First-principles data

Task: estimate the HSEsol result for Mg6Zn7SnTe7Se7 in R3.
Answer: theoretical E$_{g}$ 2.2 eV

Q: What does r2SCAN meta-GGA give for ScMgLaSrLi$_{2}$N$_{4}$ in P2$_{1}$?
A: The theoretical E$_{g}$ is 2.1 eV.

Task: estimate the GW (G₀W₀@r2SCAN) result for TiTa(PO4)3 in R3c (start: r²SCAN).
Answer: theoretical E$_{g}$ 5.8 eV

Q: What does r2SCAN+rVV10 give for Ba$_{11}$Sb$_{4}$Te$_{5}$ in Cc?
A: The theoretical E$_{g}$ is 1.4 eV.